First-principles data

As2 Se1 Te2 [R-3m]; r²SCAN+rVV10; ρ 6.03 g/cm^3; decomposition energy (negative if stable) 2 meV per atom; E_coh 2.82 eV/atom
F13 In1 Zr3 [R-3m]; r²SCAN+rVV10; ρ 4.27 g/cm^3; E_coh 5.67 eV/atom